## Cl₂IY₃, isolated sheet
r²SCAN results
WF: 4.45 eV

## 3R-CuLaO₂
B3LYP results
calculated largest spacing between adjacent energy levels near the Fermi level: 4.448 eV
calculated highest occupied to lowest unoccupied eigenvalue gap: 4.448 eV

## tetragonal CoSi₂TiZr (100) surface in I-4m2, 5.6 Å thick film
GGA-PBEsol results
spin polarisation of the electronic states near the Fermi level: -9.22 %

## tetragonal Al₂NiRh in P4/mmm
PET-OMat-S (machine-learned potential) results
volume: 12.8 Å3/atom